First-principles data

Crystal & Symmetry & Functional & Largest single-site spin moment (m_max) [μ_B] \\
\hline
Ba2 Co1 O6 Os1 & Fm-3m, no. 225 & HSE06 & 2.726 \\
Hf2 O8 Ta1 Ti1 & C2/m, no. 12 & r2SCAN & 0.847 \\